Zr2TiSi2 in No. 127 by DFT (PBEsol) -> elastic stiffness coefficient c33 218.4 GPa, elastic stiffness coefficient c44 128.1 GPa, ν_VRH 0.225, polycrystalline longitudinal sound velocity 7.106 km/s, transverse wave speed c_T in a polycrystalline solid 4.232 km/s, θ_D from the mean sound velocity 539.8 K
Zn2AuSrGe in No. 107 by DFT (PBEsol) -> elastic stiffness coefficient c33 126.5 GPa, elastic stiffness coefficient c44 35.19 GPa, Drude plasma energy ħω_p averaged over directions 5.438 eV, bare in-plane plasma frequency ω_p,ab 4.883 eV, Drude plasma energy ħω_p along the c axis 6.407 eV, orientation-averaged ρλ product 14.98 10⁻¹⁶ Ω m²